Simulation summary

tetragonal S₂Si / GLLB-SC / calculated electronic band gap 5.3 eV